transition-state theory on rev-vdW-DF2//r2SCAN+rVV10 (no better than guessing on published processes) run on Mo(110) (bare) against a-Si3N4 terminated by NH2 at 4.3 per nm² and NH at 4.3 per nm², initial uptake of bis(tert-butylimido)bis(dimethylamido)molybdenum after the inhibitor 3-hexyne (100 Pa; a full layer wherever it stays), precursor at 10 Pa (remark: this method missed its lab check on sticking probabilities; first steps on ideal surfaces, not a film's selectivity; one patch of a glass that a learned potential made; the slab has a lower form; this approach missed its lab check on selectivity; uptake on Mo(110) is rough) finished: log10 of the Mo(110)/Si3N4 uptake rate ratio at 150 °C = -43.5, log10 of the Mo(110)/Si3N4 uptake rate ratio at 250 °C = -35.6, log10 of the Mo(110)/Si3N4 uptake rate ratio at 350 °C = -30.3